Formula & Space group & Theory & Minimum distance from Si to its nearest neighbors [angstrom] & Largest Si–ligand distance in the first coordination shell [angstrom] \\
\hline
monoclinic Si3C & C2/m, no. 12 & DFT (PBEsol) & 1.978 & 2.549 \\